crystal & functional & remark & heat of dissociation at 298 K [kJ/mol] & reaction Gibbs energy, Δ$_{r}$G, at T = 298 K and p = 1 bar [kJ/mol] & reaction Gibbs energy, Δ$_{r}$G, at T = 500 K and p = 1 bar [kJ/mol] & reaction Gibbs energy, Δ$_{r}$G, at T = 700 K and p = 1 bar [kJ/mol] \\
\hline
gas-phase reaction [GaH]2 → 2 GaH & ωB97M-V//PBE0-D3(BJ) & not checked against measurements & 108.0 & 72 & 47 & 23 \\